Calculated properties

LiAsSe2 in No. 1 / r2SCAN meta-GGA / hole mass (at 13° from a) 0.29 m_e / hole mass (at 9° from b) 0.71 m_e / hole mass (at 16° from the normal to the ab plane) 1.9 m_e
Pd8Se2S in C2/m / r2SCAN meta-GGA / volume 16 Å³/atom
Bi2NiInO6 in No. 7 / HSE06 hybrid DFT / calculated band gap 1.0 eV
Y2ScInC in No. 123 / r2SCAN meta-GGA (remark: metallic, and in good metals electrons carry most of the heat) / bulk over shear modulus 1.20 / longitudinal sound speed 5.98 km/s / transverse sound speed 3.75 km/s / mean sound speed 4.13 km/s / Debye temperature 438 K / minimum lattice thermal conductivity 0.95 W/(m K)